compound & system & method & remark & ¹⁷O quadrupole coupling C_Q (eQV_zz/h) [MHz] \\
\hline
a-InGaZnO4 & O atom (bonded to 2 In and 1 Ga at 1.85 to 2.13 Å), non-defective cell, melt-quench realization 7 & r²SCAN with semicore states & such values missed their lab check; a learned potential made the glass & 5.22 \\